Simulation summary

Compound	System	Functional	Remark	Result
rutile TiO2	(100) film at +0.5% biaxial strain, space group Pnnm, the ideal rutile cell's axes	DFT (LDA)	not checked against measurements; undoped rutile TiO2 comes out much too soft	ionic polarization from formal charges 0.0 μC/cm²
clean Mo(110)	reaction C4H10O3P* → C4H9* + HO3P* at a full inhibitor layer of butylphosphonic acid (bound by BuPO3H2 → PC4H10O3* + ½ H2; 5.9 per nm²), 1.54 nm² periodic slab model	transition-state theory on rev-vdW-DF2//r2SCAN+rVV10	r2SCAN+rVV10 missed its lab check on layers' densities and losses; a lower path may exist; a structure isn't fully relaxed; other bonds change too; with estimated vibrations	log10 of the rate constant of the forward reaction in s⁻¹ (250 °C) -36.2
BH2OC(CF3)(CHC(CF3)(O)) adsorbed on Ru(0001)	-	detailed balance with unit sticking on r2SCAN+rVV10//rev-vdW-DF2	the same calculation in rev-vdW-DF2 missed its lab check on binding energies	log10 of the desorption rate constant in s⁻¹ (200 °C) -23.3; log10 of the desorption rate constant in s⁻¹ (300 °C) -15.8; log10 of the desorption rate constant in s⁻¹ (400 °C) -10.7
sublimation 1/2 In2(mmp)2(Me)4(s) → InC7H17O2(g)	molecular crystal, space group P21/c, Z = 2 in the primitive cell	rev-vdW-DF2	this method missed its lab check on differences between like compounds; this functional's sublimation energies depend on the pseudopotentials	static sublimation energy (no vibrations) 142.9 kJ/mol; sublimation enthalpy at 298 K (estimated as the static energy minus 2RT) 138.0 kJ/mol
reaction 7 CoSi(s) + Co(Me-amd)2(g) → 4 Co2Si(s) + Si3N4(s) + 7/2 C(s) + 9/2 CH4(g)	Me-amd: N,N'-dimethylacetamidinate	optB88-vdW//rev-vdW-DF2	this method missed its lab check, putting depositions too far uphill	electronic reaction energy -10.14 eV; reaction free energy with each gas at 1 bar (200 °C) -11.86 eV; reaction free energy with each gas at 1 bar (300 °C) -12.14 eV; reaction free energy with each gas at 1 bar (400 °C) -12.42 eV
gas-phase reaction TiCpI3 → TiCpI2 + I	-	a collision-limit estimate on CCSD(T)//PBE0-D3(BJ)	not checked against measurements	log10 of an upper bound on the high-pressure rate constant in s⁻¹ (200 °C) -6.9; log10 of an upper bound on the high-pressure rate constant in s⁻¹ (300 °C) -2.5; log10 of an upper bound on the high-pressure rate constant in s⁻¹ (400 °C) 0.6
hydroxylated m-HfO2(-111) (2.3 terminal OH and 2.3 μ-OH per nm²)	band of the O-H stretch of hydrogen-bonded OH bonded to two Hf (the lower in wavenumber of 2 such; one mode per cell) at the reacting site after the step O-H* + Hf(OMe)4 → O-Hf(OMe)3* + MeOH, slab model with a cell area of 1.3 nm²	DFT-PBEsol	such values missed their lab check in r2SCAN+rVV10; the product may have lower forms	harmonic wavenumber 2844 cm-1
gas-phase dissociation AlH2(OEt) → AlH(OEt) + H	-	r2SCAN-D4//ωB97X-D3(BJ)	not checked against measurements	bond dissociation energy at 0 K 3.40 eV
gaseous Cu(NEt2)⁻	doublet, anion of: (diethylamido)copper	ωB97X-D3(BJ)	-	zero-point energy 3.706 eV
gas-phase dissociative ionization e⁻ + Co(CO)(NO)(SMe2) → Co(NO)(SMe2) + CO⁺ + 2 e⁻	-	B2GP-PLYP-D3(BJ)//ωB97X-D3(BJ)	not checked against measurements	thermochemical threshold energy at 0 K 15.67 eV
clean W(110)	reaction HfCp(NMe2)3 → C11H22HfN3* + H* (by C-H scission; HfCp(NMe2)3 = (cyclopentadienyl)tris(dimethylamido)hafnium) at a full inhibitor layer of ethanol (bound by EtOH → C2H5O* + ½ H2; 6.7 per nm²), less one molecule per cell,, surface cell area 1.48 nm², p = 10 Pa	transition-state theory on r2SCAN+rVV10	not checked against measurements; a product has no bond to the surface, and might desorb; the inhibitors move aside, over an unknown barrier; the reference layer relaxed to a lower form; with estimated vibrations	log10 of the reverse rate constant in s⁻¹ (250 °C) 2.2
wurtzite GaN with Be on 4.17% of the cation sites and O on 4.17% of the anion sites	no applied stress, one SQS realization with cell contents Ga46Be2N46O2	DFT-PBEsol	not checked against measurements	electromechanical coupling kt² 1.6 %